Calculated properties

formula	space group	functional	remark	magnetic moment [μB per atom]
Co6Sr12GeSi11O42	P1	r²SCAN+U	-	0.00
Mn4LaSi2	Cmmm	DFT-r2SCAN	-	0.00
Rh2CaB2	Fddd	DFT-r2SCAN	-	0.00
AgPbSbTe3	P3m1	r²SCAN+rVV10	-	0.00
TlSnBr2F	Imm2	HSE06+D3	-	0.00
Tc3NaSb2	C2/m	DFT-r2SCAN	-	0.00
Li4Fe3GaO8	P-4m2	r²SCAN+U+rVV10	-	0.00
Ni3Mo2O11Te	C2/m	r²SCAN+U	-	0.00
Ga2Sc6O	P-3m1	r²SCAN+rVV10	-	0.38
ottemannite ditin trisulfide	Pnma	HSE06+D3	-	0.00
Ti3O3N2	Cmcm	DFT-r2SCAN	-	0.00
CdPd5Se	P4/mmm	DFT-r2SCAN	-	0.00
ordered RbSe0.5S0.5	Cmcm	r²SCAN+rVV10	-	0.00
ordered Hg0.75Cd0.25Te	I-42m	r²SCAN+rVV10	-	0.00
NbTa7Mg16N24	Pm	r²SCANh	-	0.00
K2Dy4Cu4S9	C2/m	DFT-r2SCAN	4f moments left out	0.00
L12 CuPt3	Pm-3m	r²SCAN+rVV10	-	0.00
beta-calcium pentafluoroaluminate	-	DFT-r2SCAN	-	0.00
GaInAg2Te2Se2	C2	DFT-r2SCAN	-	0.00
Al4Rh2Sc5	Pbam	DFT-r2SCAN	-	0.00
InY3O6	R-3	DFT-r2SCAN	-	0.00
CaTi16C8As7	P-6m2	DFT-r2SCAN	-	0.00
CoTiGe	P-62m	DFT-r2SCAN	-	0.00
SnTi15Cu8O40	P1	DFT-HSE06	the magnetic order is undecided	0.00
Ti2Zn2In	P4/m	r²SCAN+rVV10	-	0.00
Cd2HgS3	Cc	HSEsol	-	0.00
MgIrO4	P2/c	DFT-r2SCAN	-	0.00
Ca3Si2As4	P21/c	DFT-HSE06	-	0.00
monoclinic gallium sesquiselenide	-	r²SCAN+rVV10	-	0.00
MoNbB3	Cmcm	DFT-r2SCAN	-	0.00
Cu2MoO4	Fddd	DFT-r2SCAN	-	0.00
MoCr7Cs24O28	P1	DFT-HSE06	the magnetic order is undecided	0.07